Computed values

CsRbBrI in P4/mmm, -3% uniaxial strain along [100], other dimensions held by optB88-vdW => energy relative to the unstrained cell 2.606 meV/atom, uniaxial stress, positive in tension -0.580 GPa
Fe2CoNiB4 in Amm2, +1% biaxial strain in the (010) plane by PET-OMat-S (machine-learned potential) => energy relative to the unstrained cell 2.190 meV/atom, mean in-plane stress, positive in tension 4.382 GPa
trigonal Cd6S2SeTe3 in P3m1, uniaxially strained by +2% along [0001] by PBEsol => energy relative to the unstrained cell 1.917 meV/atom, uniaxial stress, positive in tension 1.115 GPa
orthorhombic HfO4Sn in Pmn2_1, uniaxially strained by +3% along [001] by PBEsol => energy relative to the unstrained cell 4.212 meV/atom, uniaxial stress, positive in tension 3.809 GPa